First-principles data

At the GGA-PBEsol level, Al3NPAs [P3m1] shows a Hill shear modulus of 38.25 GPa, an isotropic Young's modulus in the Voigt–Reuss–Hill (VRH) scheme of 101.0 GPa, a stiffness matrix element C11 of 135.3 GPa, a stiffness matrix element C12 of 69.38 GPa, a stiffness matrix element C13 of 57.36 GPa and a stiffness matrix element C33 of 210.8 GPa.